Computed values

Calculations on Ni2P5O15 (space group P2/c) (at 300 K) with r²SCAN+U yield a cutoff frequency for 50% of the phonon heat transport of 62 cm-1 and a cutoff frequency for 90% of the phonon heat transport of 177 cm-1.

With r²SCAN with spin–orbit coupling, we obtain for cubic GeTe (space group Fm-3m) (remark: The undoped crystal's own electrons and holes change the coefficient by 10 μV/K or more up to 10¹⁸ per cm³ at 300 K, up to 10¹⁹ at 600 K and up to 10²⁰ at 900 K, and the second set's often at heavier doping and lower temperature too. Those values hang on the gap, and on giving electrons and holes the same relaxation time. r2SCAN can close a real gap. HSE06 gives these bands a gap of 0.29 eV) a σ/τ at zero doping and T = 300 K of 2.0 ×10¹⁸ per Ω m s, a σ/τ at zero doping and T = 600 K of 8.7 ×10¹⁸ per Ω m s and a σ/τ at zero doping and T = 900 K of 24 ×10¹⁸ per Ω m s.

Calculations on CsGa$_{3}$(SeO$_{3}$)$_{2}$F$_{6}$ (space group P6$_{3}$mc) (at 300 K) with DFT (r2SCAN) yield a 100 × F$_{cubic}$/F$_{harmonic}$ at classical thermal displacements of 16, a four-phonon share of heat-carrying phonon scattering in per cent of 13 and a coherence contribution to lattice thermal conductivity in percent of 13.

With r²SCAN with spin–orbit coupling, we obtain for NdPdAs (space group P6$_{3}$/mmc) (remark: The undoped crystal's own electrons and holes change the coefficient by 10 μV/K or more up to 10²⁰ per cm³ at 300 K, up to 10²¹ at 600 K and up to 10²¹ at 900 K, and the second set's often at heavier doping and lower temperature too. Those values, of which some even have their sign reversed, hang on the overlap, and on giving electrons and holes the same relaxation time. r2SCAN can close a real gap. In the DFT code and without spin-orbit coupling, HSE06 gives these bands no gap) a σ$_{a}$/τ (undoped, 300 K) of 100 ×10¹⁸ per Ω m s, a σ$_{a}$/τ (undoped, 600 K) of 110 ×10¹⁸ per Ω m s, a σ$_{a}$/τ (undoped, 900 K) of 110 ×10¹⁸ per Ω m s, an undoped electrical conductivity over relaxation time along the c axis at 300 K of 31 ×10¹⁸ per Ω m s, an undoped electrical conductivity over relaxation time along the c axis at 600 K of 36 ×10¹⁸ per Ω m s and an undoped electrical conductivity over relaxation time along the c axis at 900 K of 41 ×10¹⁸ per Ω m s.

With r²SCAN with spin–orbit coupling, we obtain for CoSbP (space group P2$_{1}$/c) (remark: The undoped crystal's own electrons and holes change the coefficient by 10 μV/K or more up to 10¹⁸ per cm³ at 300 K, up to 10¹⁹ at 600 K and up to 10²⁰ at 900 K, and the second set's often at heavier doping and lower temperature too. Those values hang on the gap, and on giving electrons and holes the same relaxation time. r2SCAN usually makes a gap too narrow. HSE06 gives these bands a gap of 0.28 eV) an intrinsic S at T = 300 K (DOS scattering model) of 310 μV/K, an intrinsic S at T = 600 K (DOS scattering model) of 198 μV/K and an intrinsic S at T = 900 K (DOS scattering model) of 148 μV/K.

With r²SCAN+rVV10, we obtain for BaSnS$_{2}$ (space group Pm) (at 300 K) a lattice thermal conductivity of 2.8 W/(m K), an isotopically pure lattice thermal conductivity of 2.8 W/(m K), a κ$_{L}$ at 100 nm grain size of 2.1 W/(m K), a lattice component of thermal diffusivity of 2.0 mm²/s, a heat capacity at constant volume (C$_{v}$) of 1.41 MJ/(m³ K) and an anharmonic phonon line width in % of frequency (heat-capacity-weighted average) of 2.6.

With DFT (r2SCAN), we obtain for Li2MnSnS4 (space group Pna21) a root-mean-square displacement of lithium atoms along a at 298 K of 0.149 angstrom, an rms displacement u$_{rms}$ of Li along [010] at T = 298 K of 0.147 angstrom, an rms vibrational amplitude of lithium in the c direction at 298 K of 0.151 angstrom, a root-mean-square displacement of manganese atoms along a at 298 K of 0.119 angstrom, an rms displacement u$_{rms}$ of Mn along [010] at T = 298 K of 0.124 angstrom and an rms vibrational amplitude of manganese in the c direction at 298 K of 0.125 angstrom.

With HSE06 with spin–orbit coupling, we obtain for free carriers (electrons) in Ag$_{3}$AsS$_{4}$ (space group Pmn2$_{1}$) a Seebeck coefficient at 900 K and a carrier concentration of 1e+18 cm⁻³ of -450 μV/K, a Seebeck coefficient at 900 K and a carrier concentration of 1e+19 cm⁻³ of -258 μV/K and a Seebeck coefficient at 900 K and a carrier concentration of 1e+20 cm⁻³ of -109 μV/K.

With HSE06 with spin–orbit coupling, we obtain for p-type carriers in Sr$_{4}$PtO$_{6}$ (space group R$\bar{3}$c) (remark: The holes are so heavy that they may hop rather than move in bands, which the calculation assumes) a Seebeck coefficient at 600 K and a carrier concentration of 1e+18 cm⁻³ of 787 μV/K, a Seebeck coefficient at 600 K and a carrier concentration of 1e+19 cm⁻³ of 589 μV/K, a Seebeck coefficient at 600 K and a carrier concentration of 1e+20 cm⁻³ of 390 μV/K and a Seebeck coefficient at 600 K and a carrier concentration of 1e+21 cm⁻³ of 188 μV/K.

With DFT (r2SCAN), we obtain for SrAg4In8 (space group I4/mmm) an a-axis resistivity at 300 K of 25 micro-ohm cm and a ρ (I ∥ c) at 300 K of 22 micro-ohm cm.

With r²SCAN+rVV10, we obtain for K$_{2}$Sc$_{2}$SnS$_{6}$ (space group C2/m) (at 300 K) a frequency at 50% cumulative lattice thermal conductivity for 100 nm grains of 63 cm-1 and a frequency at 90% cumulative lattice thermal conductivity for 100 nm grains of 248 cm-1.

With DFT (r2SCAN), we obtain for Y$_{2}$O$_{3}$ (space group R$\bar{3}$c) (at 300 K) a frequency at 50% cumulative lattice thermal conductivity for 100 nm grains of 93 cm-1 and a frequency at 90% cumulative lattice thermal conductivity for 100 nm grains of 217 cm-1.

Calculations on Ti$_{6}$C$_{5}$ (space group C2/m) with DFT (r2SCAN) yield a phonon free energy F$_{ph}$(50 K) of 80 meV/atom, a phonon free energy F$_{ph}$(100 K) of 80 meV/atom, a phonon free energy F$_{ph}$(200 K) of 75 meV/atom, a phonon free energy F$_{ph}$(298 K) of 65 meV/atom, a phonon free energy F$_{ph}$(600 K) of 0.0 meV/atom and a phonon free energy F$_{ph}$(1000 K) of -141 meV/atom.

Calculations on Mg2 Mn1 O6 W1 (space group R3, rhombohedral) with r²SCAN+U and HSE06 (remark: signs depend on the cell's orientation) yield an e$_{11}$ of 0.38 C m⁻², an e$_{14}$ of -0.35 C m⁻², an e$_{15}$ of 0.86 C m⁻², an e$_{22}$ of 0.25 C m⁻², an e$_{31}$ of 0.41 C m⁻² and an e$_{33}$ of 0.72 C m⁻².

With DFT (r2SCAN), we obtain for Al2CO (space group R-3m) a phonon free energy F$_{ph}$(50 K) of 88 meV/atom, a phonon free energy F$_{ph}$(100 K) of 88 meV/atom, a phonon free energy F$_{ph}$(200 K) of 84 meV/atom, a phonon free energy F$_{ph}$(298 K) of 74 meV/atom, a phonon free energy F$_{ph}$(600 K) of 14 meV/atom and a phonon free energy F$_{ph}$(1000 K) of -120 meV/atom.

Calculations on electrons in AuSnAs (space group C2) with HSE06 with spin–orbit coupling yield a Seebeck coefficient at 300 K and a carrier concentration of 1e+18 cm⁻³ of -347 μV/K, a Seebeck coefficient at 300 K and a carrier concentration of 1e+19 cm⁻³ of -241 μV/K, a Seebeck coefficient at 300 K and a carrier concentration of 1e+20 cm⁻³ of -121 μV/K and a Seebeck coefficient at 300 K and a carrier concentration of 1e+21 cm⁻³ of -41 μV/K.